vdW-DF3-opt1 run on PS2 (#164) finished: density of states within about 0.4 eV of the Fermi level = 0.357 states/eV per atom
AM05 run on Na3NbSe4 (#217) finished: electron effective mass = 0.85 electron masses
rSCAN run on V5W4 (#139) finished: density of states within about 0.4 eV of the Fermi level = 1.022 states/eV per atom
PBEsol run on Ba2O4V (#69) finished: magnetic moment = 0.1 μB per atom